Q: What does PET-OMat-S (machine-learned potential) give for Mn2FeCoHfZrSi4 (space group P2)?
A: The E_f is -0.64 eV per atom.

Task: estimate the rev-vdW-DF2 result for SrSn4Se5 (space group Immm) (remark: doubtful: it includes the strain energy of another functional's geometry).
Answer: E_f -0.80 eV per atom

Task: estimate the GGA-PBEsol result for ordered Hg0.25Mg0.75S0.25Te0.75 (space group P3m1).
Answer: E_f -0.75 eV per atom

Q: What does GGA-PBEsol give for LiTaRuSi (space group F-43m)?
A: The E_f is -0.52 eV per atom.